1. ZrTiGe2O8 (Cm), neutral vacant O site (VO) (site 7 of 8), 36-atom cell: DD-RSH-CAM calculated max. energy gap near EF 4.374 eV, calculated gap between the highest occupied and lowest unoccupied levels 4.374 eV
2. CdHgSeTe (P1), Ga substituting for Hg (site 2 of 3), 1 in 9: HSE06 hybrid DFT calculated max. energy gap near EF 0.411 eV, calculated gap between the highest occupied and lowest unoccupied levels 0.000 eV
3. SnGe6Si (Amm2), neutral vacant Ge site (VGe) (site 3 of 4), 32-atom cell: SCAN+rVV10 calculated gap between the highest occupied and lowest unoccupied levels 0.000 eV
4. palladium triphosphide (Im-3), B-for-P substitution (BP), 1 in 24: r2SCAN+rVV10 energy of substitution 1.14 eV
5. SrCaNF(11-20) surface (R3m), 5.4 Å film: DFT (PBEsol) specific surface energy 1.15 J m⁻²
6. Ge5Si2C (Cmm2), neutral vacant Ge site (VGe) (site 3 of 3), 32-atom cell: DFT (PBEsol) density of states within about 0.4 eV of the Fermi energy 0.275 states/eV per atom
7. Ti2CrAg (P4/mmm): SOGGA elastic stiffness c33 162.8 GPa, elastic stiffness c44 39.88 GPa, VRH Poisson's ratio 0.372
8. Cs6Na2Pb7Sb (P1), close pair: rVV10 (remark: doubtful: it includes the strain energy of another functional's geometry) pair interaction energy (negative = attractive) -0.037 eV
9. SrO4Cl2, neutral O vacancy in a sheet, 28-atom cell: r2SCAN meta-GGA separation of the outermost nuclei along the surface normal 4.425 angstrom, average outward displacement of the defect's nearest neighbors -0.636 angstrom, largest displacement of a host atom 0.652 angstrom
10. TiNbCo4Al2 (P-4m2), Ta-for-Ti substitution (TaTi), 1 in 4: OFR2 density of states within about 0.4 eV of the Fermi energy 0.842 states/eV per atom
11. La8AuZn2 (P-1), neutral Zn vacancy, 33-atom cell, from the pure elements: DFT (PBEsol) defect formation energy 1.02 eV
12. B2 IrAl (Pm-3m), Sc substituting for Ir, 1 in 16: DFT-LDA density of states within about 0.4 eV of the Fermi energy 0.428 states/eV per atom